Computed values

Compound, Method, Remark, Vacuum-referenced Hf 4f7/2 XPS binding energy of the interior component at a depth of roughly 5 Å (calibrated to a single measured peak) [eV]
monoclinic HfO₂(001) hydroxylated to 7.6 bridged OH groups/nm², PBEsol ΔSCF on r²SCAN+rVV10 geometries, "its lab check passed, but had no case like this; its calibration, in a metal, may not carry over", 21.00